Computed values

gaseous TiMeF, name: fluoro(methyl)titanium | ωB97M-V//ωB97X-D3(BJ) | contribution of titanium 3d atomic orbitals to the molecular orbital that loses an electron on vertical ionization 47 % | contribution of titanium 4s atomic orbitals to the molecular orbital that loses an electron on vertical ionization 44 % | share of the vertical-ionization hole orbital not accounted for by the isolated atoms' occupied shells 5 % | r$_{rms}$ of the orbital vacated on vertical ionisation 1.6 Å
gaseous Ti(NMe2)(OH)2, name: (dimethylamido)dihydroxotitanium | ωB97M-V//ωB97X-D3(BJ) | contribution of titanium 3d atomic orbitals to the molecular orbital that loses an electron on vertical ionization 77 % | contribution of titanium 4s atomic orbitals to the molecular orbital that loses an electron on vertical ionization 16 % | share of the vertical-ionization hole orbital not accounted for by the isolated atoms' occupied shells 5 % | r$_{rms}$ of the orbital vacated on vertical ionisation 1.2 Å
gaseous TiCl(OMe), name: chloro(methoxo)titanium | ωB97M-V//ωB97X-D3(BJ) | contribution of titanium 3d atomic orbitals to the molecular orbital that loses an electron on vertical ionization 52 % | contribution of titanium 4s atomic orbitals to the molecular orbital that loses an electron on vertical ionization 43 % | r$_{rms}$ of the orbital vacated on vertical ionisation 1.5 Å
gaseous Ti(SH)2, name: bis(sulfanyl)titanium | ωB97M-V//ωB97X-D3(BJ) | contribution of titanium 3d atomic orbitals to the molecular orbital that loses an electron on vertical ionization 62 % | contribution of titanium 4s atomic orbitals to the molecular orbital that loses an electron on vertical ionization 29 % | r$_{rms}$ of the orbital vacated on vertical ionisation 1.5 Å
gaseous Ti(NH2)2, name: diamidotitanium | ωB97M-V//ωB97X-D3(BJ) | contribution of titanium 3d atomic orbitals to the molecular orbital that loses an electron on vertical ionization 47 % | contribution of titanium 4s atomic orbitals to the molecular orbital that loses an electron on vertical ionization 46 % | share of the vertical-ionization hole orbital not accounted for by the isolated atoms' occupied shells 4 % | r$_{rms}$ of the orbital vacated on vertical ionisation 1.6 Å
gaseous TiOI, name: iodooxotitanium | ωB97M-V//ωB97X-D3(BJ) | contribution of titanium 3d atomic orbitals to the molecular orbital that loses an electron on vertical ionization 88 % | contribution of iodine 5p atomic orbitals to the molecular orbital that loses an electron on vertical ionization 5 % | share of the vertical-ionization hole orbital not accounted for by the isolated atoms' occupied shells 6 % | r$_{rms}$ of the orbital vacated on vertical ionisation 1.1 Å
gaseous TiCl3(NH3), name: amminetrichlorotitanium | ωB97M-V//ωB97X-D3(BJ) | contribution of titanium 3d atomic orbitals to the molecular orbital that loses an electron on vertical ionization 76 % | contribution of chlorine 3p atomic orbitals to the molecular orbital that loses an electron on vertical ionization 16 % | share of the vertical-ionization hole orbital not accounted for by the isolated atoms' occupied shells 7 % | r$_{rms}$ of the orbital vacated on vertical ionisation 1.2 Å
gaseous Ti(SiMe3)Cl3, name: trichloro(trimethylsilyl)titanium | ωB97M-V//ωB97X-D3(BJ) | contribution of titanium 3d atomic orbitals to the molecular orbital that loses an electron on vertical ionization 47 % | contribution of silicon 3p atomic orbitals to the molecular orbital that loses an electron on vertical ionization 26 % | contribution of carbon 2p atomic orbitals to the molecular orbital that loses an electron on vertical ionization 9 % | contribution of titanium 4s atomic orbitals to the molecular orbital that loses an electron on vertical ionization 6 % | contribution of hydrogen 1s atomic orbitals to the molecular orbital that loses an electron on vertical ionization 5 % | share of the vertical-ionization hole orbital not accounted for by the isolated atoms' occupied shells 4 %